Crystal; Space group; Method; net magnetic moment μ [μB/atom]
ZnFe2(SO4)4·14H2O; P-1; r2SCAN+U+rVV10; 0.00
rhombohedral Pu3ScCs4S8; R-3m; r2SCAN+rVV10; 0.94